DFT results

Compound	Symmetry	Case	Theory	Remark	ΔEf [eV]	experimental value
GaAl5N6	P3m1	point defect Vac_Al⁰ (site 4 of 5), 48-atom cell, chemical potentials of the pure elements	GGA-PBEsol	-	9.36	-
InBP2	R3m	point defect H_i⁰, 28-atom cell, chemical potentials of the pure elements	PET-MAD-S 1.6 (machine-learned potential)	-	0.17	-
TiNbCN	I-4m2	point defect Vac_C⁰ (next to 2 Nb and 4 Ti), 32-atom cell, chemical potentials of the pure elements	SCAN	doubtful: it includes the strain energy of another functional's geometry	1.38	-
MgLa2GeO6	Pmm2	point defect Vac_O⁰ (site 1 of 5), 30-atom cell, chemical potentials of the pure elements	MACE-MPA-0 (machine-learned potential)	-	4.07	-
TiVO4	Cmmm	point defect Va_O⁰ (next to 1 Ti and 2 V), 24-atom cell, chemical potentials of the pure elements	RPBE	doubtful: it includes the strain energy of another functional's geometry	2.99	-
MoPt2Si3	Pmc2_1	point defect Vac_Pt⁰ (5-fold site), 24-atom cell, chemical potentials of the pure elements	MACE-MPA-0 (machine-learned potential)	-	2.13	-
half-Heusler HfPdSn	F-43m	point defect Vac_Pd⁰, 24-atom cell, chemical potentials of the pure elements	GGA-PBEsol	doubtful: it includes the strain energy of another functional's geometry	2.86	-
SiC	C2	point defect Si_C⁰ (site 1 of 3), 30-atom host supercell, C-rich regime	LDA	doubtful: it includes the strain energy of another functional's geometry	2.51	-
Pt3S2Se4	P-3m1	neutral Se-on-Pt antisite (next to 3 S and 3 Se), 36-atom cell, from the pure elements	PET-OMat-S (machine-learned potential)	doubtful: it includes the strain energy of another functional's geometry	2.17	-
WMoSi4	P2	point defect Vac_W⁰ (site 2 of 3), 36-atom cell, chemical potentials of the pure elements	GGA-PBE	-	2.24	-
RhIrO4	Cmmm	point defect Vac_O⁰ (next to 2 Ir and 1 Rh), 24-atom cell, chemical potentials of the pure elements	GGA-PBE	doubtful: it includes the strain energy of another functional's geometry	3.02	-
zinc-blende AlAs	F-43m	point defect Vac_Al⁰, 32-atom host supercell, As-rich regime	GGA-PBE	-	3.10	-
La2O2S	C2/m	point defect Vac_S⁰, +1.2% biaxial (10-10) strain, 30-atom supercell, elemental reference states	PBE+D3(BJ)	doubtful: it includes the strain energy of another functional's geometry	5.29	-
NaLiC2	C2	neutral H interstitial, 24-atom cell, from the pure elements	GGA-PBE	-	2.13	-
SnSb2Te4	-	point defect Sb_Sn⁰ in a sheet, 28-atom cell, chemical potentials of the pure elements	PET-OMat-S (machine-learned potential)	-	0.66	-
LiAg	P3m1	point defect Vac_Li⁰ (site 1 of 2), 36-atom host supercell, Ag-rich regime	BLYP	doubtful: it includes the strain energy of another functional's geometry	0.39	-
HfSiSe	P4/nmm	point defect Si_Se⁰, -1% biaxial (001) strain, 24-atom supercell, elemental reference states	LDA	-	2.28	-
antimonselite (Sb2Se3)	-	point defect Vac_Sb⁰ (6-fold site), 40-atom host supercell, Sb-rich regime	PET-OMat-S+D3(BJ) (machine-learned potential)	-	2.11	-
hcp Al	-	point defect Vac_Al⁰, -2.4% biaxial (0001) strain, 36-atom supercell, elemental reference states	EAM (force field)	-	0.77	Al (fcc, Fm-3m): vacancy formation energy = 0.66 eV (monovacancy, quenching)
Li2CuMoWO8	P1	point defect Cu_Li⁰ (site 2 of 2), 26-atom cell, chemical potentials of the pure elements	GGA-PBEsol	doubtful: it includes the strain energy of another functional's geometry	3.18	-
BaZnAsF	P4/nmm	point defect Vac_As⁰, 32-atom cell, chemical potentials of the pure elements	WC	doubtful: it includes the strain energy of another functional's geometry	3.03	-
Ge13Si3	Cm	point defect Vac_Si⁰ (site 1 of 2), 32-atom host supercell, Ge-rich regime	GGA-PBEsol	doubtful	2.26	-
GeSiO4	P2_1/c	point defect Vac_O⁰ (next to 1 Ge and 2 Si), 36-atom cell, chemical potentials of the pure elements	SevenNet-l3i5 (machine-learned potential)	-	4.94	-
GaAl4As3Sb2	Cm	point defect As_Al⁰ (site 2 of 4), 30-atom cell, chemical potentials of the pure elements	PBE+D4	doubtful: it includes the strain energy of another functional's geometry	1.68	-
MgZn2O3	R3	point defect Vac_Mg⁰ (site 1 of 2), 24-atom cell, chemical potentials of the pure elements	LDA	doubtful: it includes the strain energy of another functional's geometry	8.70	-
ZrSSe	-	point defect Vac_S⁰ (site 2 of 3) in a sheet, 24-atom cell, chemical potentials of the pure elements	GGA-PBE	doubtful	2.70	-
RbAuSe	Cmcm	neutral Rb vacancy, under +1.6% of biaxial strain in the (100) plane, 24-atom cell, from the pure elements	PBE+D3(BJ)	doubtful: it includes the strain energy of another functional's geometry	3.60	-
RbLaS2	R-3m	point defect Vac_Rb⁰, 28-atom cell, chemical potentials of the pure elements	r²SCAN	doubtful: it includes the strain energy of another functional's geometry	4.07	-
MoSi3C4	Cm	point defect Si_C⁰ (site 8 of 8), 32-atom cell, chemical potentials of the pure elements	r²SCAN	doubtful: it includes the strain energy of another functional's geometry	3.32	-
Ga2AlN3	P3m1	point defect Vac_Ga⁰ (site 1 of 4), 48-atom cell, chemical potentials of the pure elements	SevenNet-0+D3(BJ) (machine-learned potential)	-	7.51	-
CdInAlO4	R3m	neutral In-on-Cd antisite, 28-atom cell, from the pure elements	PBE+D3(BJ)	doubtful: it includes the strain energy of another functional's geometry	-0.58	-
HfZr3TiN5	R3m	point defect Vac_N⁰ (site 1 of 5), 40-atom cell, chemical potentials of the pure elements	PET-MAD-S 1.6 (machine-learned potential)	-	3.22	-